r2SCAN gives the Lu-Cu compound Lu₆Cu₂₃ (Fm3̄m, cubic) a lowest formation energy of an AB + BA antisite defect pair of 1.58 eV.
r2SCAN predicts that ScFeGe (scandium iron germanide) (P6̄2m, hexagonal) has a lowest formation energy of an AB + BA antisite defect pair of 1.87 eV.
r2SCAN predicts that ZrMnSi (zirconium manganese silicide) (Pnma, orthorhombic) has a lowest formation energy of an AB + BA antisite defect pair of 2.86 eV.
r2SCAN gives Ru₃Ge (ruthenium germanide) (P4/mmm, tetragonal) a lowest formation energy of an AB + BA antisite defect pair of -0.12 eV.